Computed values

## RuInI6 (C2), two-dimensional structure, 2 layers
LDA results
magnetization M: 0.12 μB/atom

## Ba3Sr3SnPb2Ge3 (C2)
PET-OMAD-S (machine-learned potential) results
formation energy per atom: -0.60 eV/atom

## CrGeO4 (I4_1md)
HSE03 results
magnetization M: 0.33 μB/atom

## ZrVO4F (C2/m), neutral Zr(V) defect, 28-atom cell, from the pure elements
MS-B86bl results
remark: doubtful: it includes the strain energy of another functional's geometry
formation enthalpy: 0.69 eV

## Sn3Ge3Si2 (Pmm2), Mn(Si) defect (next to 2 Ge and 2 Sn), 1 in 8
GGA-PBEsol results
remark: doubtful: the moment doesn't fit the electron count, so bands are partly filled on this k-mesh
calculated energy gap between occupied and unoccupied states: 0.000 eV

## HgGaTeI (P3m1), sheet, 2 layers
HSE06+D3 results
mean nearest-neighbour distance: 2.667 angstrom
thickness between the outermost atoms: 14.66 angstrom
average layer spacing d_avg: 9.161 angstrom

## Pt2In3 (P-3m1), Ir(Pt) defect, 1 in 12
GGA-PBEsol results
substitution energy: 0.77 eV

## (11-20) HgBiAs surface (P3m1), 10.2 Å film
HSE results
remark: doubtful: this k-mesh is coarse for a metal
valence band maximum below the vacuum level: 4.51 eV

## lead(IV) oxide (PbO2) (I4/m)
rSCAN results
remark: doubtful: it includes the strain energy of another functional's geometry
formation energy per atom: -1.00 eV/atom
expt.: PbO2 (plattnerite, P42/mnm): formation enthalpy -277.4 kJ/mol, or -0.9584 eV/atom (298.15 K)

## Sc2NiGa (P4/mmm), (110) surface, 6.8 Å film
r2SCAN-L results
work function φ: 3.77 eV

## (11-20) SrSnS3 surface (R-3), 13.6 Å film
HSEsol results
calculated minimum direct energy gap: 2.189 eV

## Mg3Hf3Zr (P63/m), (0001) surface, 9.9 Å film
N12 results
remark: doubtful: it includes the strain energy of another functional's geometry
surface formation energy: 1.47 J/m²